Simulation summary

optB88-vdW run on CuAuSn6 (R-3) (remark: doubtful: it includes the strain energy of another functional's geometry) finished: energy of formation = 0.00 eV/atom